## Na2GeBr2Cl2 (space group Cmmm, No. 65), +3% uniaxial strain along [010]
rev-vdW-DF2 results
energy relative to the unstrained cell: 2.436 meV/atom
uniaxial stress, positive in tension: 0.932 GPa

## SiC (space group I2_12_12_1, No. 24), -1% biaxial strain in the (001) plane
PBEsol results
energy relative to the unstrained cell: 2.067 meV/atom
mean in-plane stress, positive in tension: -3.020 GPa

## AlN (space group F-43m, No. 216), -0.75% uniaxial strain along [111]
LDA results
energy relative to the unstrained cell: 0.840 meV/atom
uniaxial stress, positive in tension: -3.250 GPa

## CoPt3 (space group Pm-3m, No. 221), +3% biaxial strain in the (001) plane
PET-OMat-S (machine-learned potential) results
energy relative to the unstrained cell: 18.61 meV/atom
mean in-plane stress, positive in tension: 6.449 GPa

## CsK2RbAu2P2 (space group Pm), -1% biaxial strain in the (001) plane
r2SCAN results
energy relative to the unstrained cell: 0.400 meV/atom
mean in-plane stress, positive in tension: -0.213 GPa

## clinosafflorite (CoAs2), +1% uniaxial strain along [010], other dimensions held
PBEsol results
energy relative to the unstrained cell: 1.625 meV/atom
uniaxial stress, positive in tension: 3.426 GPa

## chalcopyrite CdSiAs2 (space group I-42d), +4.5% shear strain between [110] and [001]
MACE-MPA-0 (machine-learned potential) results
energy relative to the unstrained cell: 5.127 meV/atom
shear stress: 1.464 GPa

## Na2Bi2O2SSe (space group P4mm, No. 99), +0.75% uniaxial strain along [001]
r²SCAN+D4 results
energy relative to the unstrained cell: 0.258 meV/atom
uniaxial stress, positive in tension: 0.583 GPa

## PbSiO3 (space group Pm-3m), -4.5% biaxial strain in the (001) plane
PBEsol results
energy relative to the unstrained cell: 42.35 meV/atom
mean in-plane stress, positive in tension: -16.12 GPa

## moganite (SiO2), +1.5% biaxial strain in the (100) plane
r²SCAN+rVV10 results
energy relative to the unstrained cell: 1.163 meV/atom
mean in-plane stress, positive in tension: 0.986 GPa

## S (space group C2221), -0.75% biaxial strain in the (001) plane
rev-vdW-DF2 results
energy relative to the unstrained cell: 0.508 meV/atom
mean in-plane stress, positive in tension: -0.207 GPa

## InAlMo2O8 (space group P-3m1, No. 164), +0.5% biaxial strain in the (0001) plane
TPSS results
energy relative to the unstrained cell: 0.287 meV/atom
mean in-plane stress, positive in tension: 0.794 GPa